Simulation summary

[ωB97X-D3(BJ)] the gas-phase protolysis Sn(CH3O)2(CH3)2 + CH3OH → Sn(CH3O)3(CH3) + CH4: activation entropy at 298 K and 1 bar (from separated reactants, singlet path) = -179.7 J/(mol K), zero-point contribution to the activation enthalpy (from separated reactants, singlet path) = -5.6 kJ/mol
[ωB97X-D3(BJ)] gas-phase protolysis Pt(MeCp)(CH3)3 + (CH3)2NNH2 → Pt(CH3N(CH3)NH)(MeCp)(CH3)2 + CH4: activation entropy at 298 K and 1 bar (from separated reactants, singlet path) = -210.8 J/(mol K), zero-point contribution to the activation enthalpy (from separated reactants, singlet path) = -7.4 kJ/mol
[ωB97X-D3(BJ)] gas-phase reaction of CpNi(allyl) with SiCl(CH3)3 to give CpNiCl and Si(CH2CHCH2)(CH3)3: activation entropy at 298 K and 1 bar (from separated reactants, triplet path) = -169.8 J/(mol K), zero-point contribution to the activation enthalpy (from separated reactants, triplet path) = 2.2 kJ/mol
[ωB97X-D3(BJ)] gas-phase reaction CoCp(CO)2 + Si(OH)(OSiH3)3 → Co(OH)(CO)2 + Si(OSiH3)3(cyclo[CHCHCHCHCH]), second reactant: a molecular model of a lone silanol; surface modeled: silica (remark: another of the model's groups binds in the highest saddle, which may lie too low): activation entropy at 298 K and 1 bar (from separated reactants, singlet path) = -254.9 J/(mol K), zero-point contribution to the activation enthalpy (from separated reactants, singlet path) = 4.1 kJ/mol